[DFT-LDA] Ni6InAs (space group P4/mmm), Al substituting for In, 1 in 4: density of states within about 0.4 eV of the Fermi level = 0.701 states/eV per atom
[r2SCAN meta-GGA] pyrite-type platinum dibismuthide: density of states within about 0.4 eV of the Fermi level = 0.329 states/eV per atom
[DFT (PBE)] Ca₂Si₃C (space group R32, no. 155), B_C, sublattice concentration 1/4: density of states within about 0.4 eV of the Fermi level = 0.255 states/eV per atom
[optB88-vdW] Al₆TaTi (space group P4/mmm, no. 123), Si_Al (next to 8 Al, 2 Ta and 2 Ti), sublattice concentration 1/24: density of states within about 0.4 eV of the Fermi level = 0.282 states/eV per atom